{"formula": "Pd4SiGe3", "sg": "Pm", "xc": "DFT (PBEsol)", "mean nearest-neighbour (NN) distance of germanium for a coordination number of 8 [Å]": 2.646, "mean nearest-neighbour (NN) distance of silicon for a coordination number of 8 [Å]": 2.606}
{"formula": "Ru2Ni2SnGeSi2", "sg": "Pm", "xc": "DFT (PBE)", "mean nearest-neighbour (NN) distance of germanium for a coordination number of 8 [Å]": 2.643, "mean nearest-neighbour (NN) distance of tin for a coordination number of 8 [Å]": 2.688}